Simulation summary

## migration of atomic nitrogen out toward the stepped (211) face of rhodium, adsorbate density 9.9 N nm⁻² (7/cell), subsurface-to-surface path of the weakest-bound atom between its lowest-energy sites, initial depth up to 2.15 Å, remaining adsorbates on the surface
rev-vdW-DF2 + harmonic transition-state theory results
remark: not checked against measurements; a whole plane shifted sideways, so it may depend on the slab's size
log₁₀ k (T = 200 °C, k in s⁻¹): 5.3
log₁₀ k (T = 300 °C, k in s⁻¹): 6.7
log₁₀ k (T = 400 °C, k in s⁻¹): 7.6